Calculations on the reaction O-H* + O-SiPh(OMe)2* → (O)2SiPh(OMe)* + MeOH (later ligand exchange; following O-H* + SiPh(OMe)3 → O-SiPh(OMe)2* + MeOH; the grafted Si is bonded to one O of the surface) on amorphous SiO2 with 4.1 OH/nm² (lateral cell area of 1.45 nm²) with transition-state theory on rev-vdW-DF2//r²SCAN+rVV10 (remark: r2SCAN+rVV10 missed its lab check on barriers; a lower path may exist; may be largely strain; one patch of a glass that a learned potential made) yield a lg(k/s⁻¹) at 100 °C of -9.8, a lg(k/s⁻¹) at 200 °C of -5.1, a lg(k/s⁻¹) at 300 °C of -2.1 and a lg(k/s⁻¹) at 400 °C of 0.0.
Calculations on the etch step (*Si)2(*SiCl)SiCl → the surface without it + SiCl2(g) (SiCl2 leaving, with its neighbour's Cl; biaxially strained by -2%) on Si(100)-(2×1):Cl with one Cl per dimer atom (1.14 nm² slab model) with transition-state theory on RPBE//r²SCAN+rVV10 (remark: r2SCAN+rVV10 missed its lab check on barriers; for the first to leave a perfect terrace; the products lie above the transition state) yield a common logarithm of the barrier-crossing rate coefficient in s⁻¹ at 25 °C of -46.7, a common logarithm of the barrier-crossing rate coefficient in s⁻¹ at 250 °C of -20.0 and a common logarithm of the barrier-crossing rate coefficient in s⁻¹ at 600 °C of -5.7.
With transition-state theory on ωB97M-V//r²SCAN+rVV10 with a CCSD(T) cluster correction, we obtain for the reaction SiH3CH3(g) → SiH3* + CH3* (dissociative adsorption) at the two atoms of one dimer (bare Ge and bare Ge) on otherwise hydrogen-covered silicon (001)-(2×1) surface (lateral cell area of 2.36 nm²) (remark: r2SCAN+rVV10 missed its lab check on barriers) a log10(k/s⁻¹) from the adsorbed state at 800 °C of 5.1 and a log10(k/s⁻¹) from the adsorbed state at 1000 °C of 6.2.
With transition-state theory on ωB97M-V//r²SCAN+rVV10 with a CCSD(T) cluster correction, we obtain for the reaction N-H* + N-SiH(NMe2)2* → (N)2SiH(NMe2)* + HNMe2 (later ligand exchange; following N-H* + SiH(NMe2)3 → N-SiH(NMe2)2* + HNMe2; the grafted Si is bonded to one NH of the surface) on β-Si3N4(0001) surface with 6.0 NH2/nm² and 6.0 NH/nm² (lateral cell area of 1.50 nm²) (remark: r2SCAN+rVV10 missed its lab check on barriers; a lower path may exist; may be largely strain) a lg(k/s⁻¹) at 100 °C of -21.2, a lg(k/s⁻¹) at 200 °C of -14.2, a lg(k/s⁻¹) at 300 °C of -9.6 and a lg(k/s⁻¹) at 400 °C of -6.4.